Crystal & Symmetry & System & Method & Remark & Result \\
\hline
BaCdFeH6 & F-43m & - & PBEsol & without LO-TO splitting & top zone-centre optical mode 1703 cm-1 \\
K2PbCuCl6 & Fm-3m, no. 225 & P = 1 GPa & PBE+D3(BJ) & doubtful & density of electronic states g(E) within roughly 0.2 eV on either side of the Fermi level 0.168 states/eV per atom \\
TaW3Si8 & I4/mmm & - & PBE & - & enthalpy of formation -0.35 eV/atom \\
rock salt hafnium nitride & Fm-3m, no. 225 & P = 2 GPa & PBE & without LO-TO splitting & top zone-centre optical mode 481 cm-1 \\
Sc2GaN3 & Immm, no. 71 & ε_[100] = +1.2%, uniaxial & PET-OMat-S (machine-learned potential) & without LO-TO splitting & top zone-centre optical mode 574 cm-1 \\
Sr2HfTaO6 & P4/mcc & - & PBE & - & density of electronic states g(E) within roughly 0.4 eV on either side of the Fermi level 0.229 states/eV per atom \\
Sn2ZnO3 & P4/nmm, no. 129 & - & MACE-MPA-0+D3(BJ) (machine-learned potential) & - & enthalpy of formation -1.39 eV/atom \\
PdAu4Cu3Sn4 & C2/m & -3.6% uniaxial strain along [001] & r²SCAN & doubtful & strain energy 8.510 meV atom⁻¹ \\
NiPtF6 & R-3 & -0.75% biaxial strain in the (0001) plane & LDA+U & - & highest spin magnetic moment among all atomic sites 1.711 μ_B \\
ordered Sc0.5In0.5Co3N & P4/mmm, no. 123 & - & PBE & - & magnetization M 0.54 μ_B/atom \\
cubic Laves phase NbCr2 & - & (111) plane strained biaxially by -2% & PBE & - & density of electronic states g(E) within roughly 0.2 eV on either side of the Fermi level 1.067 states/eV per atom; strain energy 12.11 meV atom⁻¹; average of the two in-plane principal stresses (tension taken as positive) -6.864 GPa \\
Co3NiCu & R3m, no. 160 & ε_[0001] = -0.8%, uniaxial & PBE & - & density of electronic states g(E) within roughly 0.2 eV on either side of the Fermi level 0.898 states/eV per atom; spin polarization near the Fermi level -64.97 %; highest spin magnetic moment among all atomic sites 1.615 μ_B \\